First-principles data

According to rev-vdW-DF2, CF on the (0001) surface of ruthenium precovered with 3.9 carbon atoms per nm² (surface cell area 1.02 nm²) (remark: the search may have missed a lower arrangement of the layer) has a sum of net atomic Bader charges over the adsorbate of -0.41 e, a ΔΦ_ads of 0.04 eV and a highest-frequency harmonic mode of the adsorbate of 1178 cm⁻¹.

According to rev-vdW-DF2, c-C(CCH)CHCHCHCH/Mo(110) has a sum of net atomic Bader charges over the adsorbate of -1.88 e, a work function shift on adsorption at 1 adsorbate per 1.12 nm² of -0.65 eV and a highest-frequency harmonic mode of the adsorbate of 3086 cm⁻¹.